DFT results

compound & space group & case & method & WF [eV] \\
\hline
monoclinic Ag$_5$Ga$_6$Mg(010) slab & C2/m, monoclinic & 4.4 Å film & HSE06 hybrid DFT & 4.57 \\